Calculated properties

According to RPA+ on HSE06's orbitals, interstitial indium diffusion in wurtzite GaN (singly positive) (remark: In r2SCAN a form with the displaced host atom further from the guest, or the host further rearranged, lies up to 0.2 eV below the lowest compact form; this method missed its lab check) has a migration energy barrier E_m within the (0 0 1) plane of 1.54 eV.
At the DFT-r2SCAN level, interstitial sulfur diffusion in β-Si₃N₄ (net charge 0) shows a migration barrier along [0 0 1] of 0.77 eV.
At the DFT-r2SCAN level, interstitial boron diffusion in rutile SnO₂ (triply positive) (remark: this method missed its lab check) shows a migration barrier along [0 0 1] of 0.98 eV.
At the DFT-r2SCAN level, He migration by the interstitial mechanism in HfO2 in Pca21 (polar orthorhombic, charge 0) shows a migration barrier along [0 0 1] of 1.42 eV, an upper bound to the energy barrier for 2D migration in the (0 1 0) plane of 1.47 eV and an upper limit of the migration energy for three-dimensional diffusion of 1.87 eV.
At the DFT-HSE06 level, Ti migration by the interstitial mechanism in InP in F-43m (zinc-blende, charge +4) shows a barrier to long-range migration in three dimensions of 2.28 eV.
According to RPA+ on HSE06's orbitals, Na migration by the interstitial mechanism in GaAs (zinc-blende, charge +1) has an E_mig for diffusion in three dimensions of 1.01 eV.
At the DFT-r2SCAN level, migration of the N_{Si}–Vac_{Si} pair in 4H-SiC (singly positive) (remark: In r2SCAN a form with the empty site further from the guest, or the host further rearranged, lies up to 0.9 eV below the lowest compact form; In r2SCAN the search met a form with two or more host atoms on other elements' sites, 7.3 eV under the path's top; The program warned of excitonic_instability at the lowest form or on the highest hop, so an electronic state may not be the lowest; At the highest saddle the closed shell isn't the lowest electronic state; this method missed its lab check) shows a migration energy barrier E_m within the (0 0 1) plane of 6.52 eV.
At the RPA+ on HSE06's orbitals level, migration of the potassium vacancy in rock-salt KI (singly negative) shows a migration barrier for the shortest hop (5.02 Å) of 0.62 eV.
According to DFT-r2SCAN, interstitial zinc diffusion in β-Ga₂O₃ (doubly positive) has a migration barrier along [0 1 0] of 0.55 eV, an upper bound to the energy barrier for 2D migration in the (2 0 1̄) plane of 1.29 eV and an upper limit of the migration energy for three-dimensional diffusion of 1.44 eV.
According to CCSD(T) embedded in RPA+, Ni migration by the interstitial mechanism in Al2O3 (θ-phase, charge 0) (remark: this method missed its lab check) has a migration barrier along [0 1 0] of 0.38 eV.
At the DFT-r2SCAN level, interstitial silver diffusion in rhombohedral LaAlO₃ (doubly positive, unpaired electrons: 1) shows a barrier to long-range migration in three dimensions of 1.87 eV.
According to DFT-r2SCAN, migration of the Cl_{O}–Vac_{O} pair in rutile GeO₂ (triply positive) (remark: The guest and the vacancy have formal charges of one sign, so they may repel, and be kept together only by the definition) has a barrier to long-range migration in three dimensions of 1.84 eV and a highest transition state energy for dopant hopping of 0.53 eV.
According to DFT-HSE06, interstitial chromium diffusion in zinc-blende GaP (singly positive, unpaired electrons: 5) has a barrier to long-range migration in three dimensions of 0.74 eV.
At the DFT-HSE06 level, Hf migration by the interstitial mechanism in Si in Fd-3m (diamond-cubic, charge 0, unpaired electrons: 2) (remark: If the spin changes on the way, to 0 unpaired electrons, the barrier in HSE06 could be as low as 2.17 eV) shows a barrier to long-range migration in three dimensions of 2.30 eV.
According to DFT-r2SCAN, interstitial manganese diffusion in monoclinic ZrO₂ (triply positive, unpaired electrons: 4) has a migration barrier along [1 0 1] of 2.72 eV and an upper limit of the migration energy for three-dimensional diffusion of 2.85 eV.
At the DFT-r2SCAN level, interstitial hydrogen diffusion in diamond-cubic C (singly positive) shows an E_mig for diffusion in three dimensions of 0.21 eV.
According to DFT-r2SCAN, interstitial aluminum diffusion in ordered zinc-blende In₀.₅Ga₀.₅As (triply positive) has a 2D migration barrier in the (0 0 1) plane of 1.18 eV and an upper limit of the migration energy for three-dimensional diffusion of 1.35 eV.
At the DFT-r2SCAN level, Ga migration by the vacancy mechanism in Mo in Im-3m (bcc, on Mo's site, paired with a vacancy of Mo) shows a barrier to long-range migration in three dimensions of 1.61 eV, a highest transition state energy for dopant hopping of 0.45 eV, a Q (diffusion) of 4.38 eV, a formation energy of a vacancy of 3.07 eV and an E_b (solute–vacancy, positive = attractive) of 0.30 eV.
According to CCSD(T) embedded in RPA+, interstitial carbon diffusion in rock-salt MgO (net charge 0, unpaired electrons: 2) (remark: this method missed its lab check) has an E_mig for diffusion in three dimensions of 3.04 eV.
According to RPA+ on r²SCAN's orbitals, interstitial hydrogen diffusion in bulk 2H-MoS₂ (singly negative) (remark: r2SCAN's gap at that k-point is only 0.48 eV in one structure, and the RPA is unsure at small gaps; this method missed its lab check) has a migration energy barrier E_m within the (0 0 1) plane of 0.39 eV.
At the r²SCAN on a learned potential's paths level, migration of the magnesium vacancy in Mg₃V₂O₈ in No. 64 (ion charge: 2, path: the easiest) shows a barrier height for migration of 1.16 eV.
According to DFT-r2SCAN, C migration by the interstitial mechanism in ZrSiO4 in I41/amd (zircon-type, charge +4) has a migration barrier along [0 0 1] of 2.14 eV and an upper limit of the migration energy for three-dimensional diffusion of 2.83 eV.
According to HSE06 on a learned potential's paths, interstitial zinc diffusion in Zn₃Ta₂O₈ in No. 15 (ion charge: 2, path: the easiest) has a barrier height for migration of 0.54 eV.
According to RPA+ on r²SCAN's orbitals, Na migration by the interstitial mechanism in ZnS (zinc-blende, charge +1) (remark: this method missed its lab check) has an E_mig for diffusion in three dimensions of 1.03 eV.
At the CCSD(T) embedded in RPA+ level, S migration by the interstitial mechanism in GaSb (zinc-blende, charge 0) (remark: The final single points moved r2SCAN's barrier by -0.23 eV, so it depends on the k-points, or on which electronic state a run finds) shows an E_mig for diffusion in three dimensions of 0.78 eV.
According to RPA+ on HSE06's orbitals, interstitial hafnium diffusion in zinc-blende BAs (net charge 0) (remark: this method missed its lab check) has an E_mig for diffusion in three dimensions of 2.34 eV.
According to DFT-HSE06, Ge migration by the interstitial mechanism in AlN (wurtzite, charge 0) (remark: r2SCAN's value in the smaller cell, where this and the later corrections are taken, differs from the larger cell's by 0.27 eV; this method missed its lab check) has a migration energy barrier E_m within the (0 0 1) plane of 1.13 eV.
At the HSE06 on a learned potential's paths level, interstitial magnesium diffusion in chalcopyrite MgGeAs₂ (ion charge: 2, path: the easiest) shows a barrier height for migration of 0.48 eV.
According to HSE06 on a learned potential's paths, interstitial silver diffusion in AgZnGaSe₃ in No. 8 (ion charge: 1, path: the easiest) has a barrier height for migration of 0.07 eV.
At the DFT-HSE06 level, migration of the C_{O}–Vac_{O} pair in wurtzite ZnO (net charge 0) shows a barrier to long-range migration in three dimensions of 1.99 eV and a highest transition state energy for dopant hopping of 0.94 eV.
According to DFT-r2SCAN, Al migration by the interstitial mechanism in SnO in P4/nmm (tetragonal, charge +3) (remark: The lowest form's or the saddle's largest moves, in the smaller cell and then in HSE06, add up to over 0.8 Å, so HSE06's value is less sure) has a 2D migration barrier in the (0 0 1) plane of 1.88 eV and an upper limit of the migration energy for three-dimensional diffusion of 2.50 eV.
According to DFT-r2SCAN, interstitial platinum diffusion in bixbyite Y₂O₃ (net charge 0) has a barrier to long-range migration in three dimensions of 1.49 eV.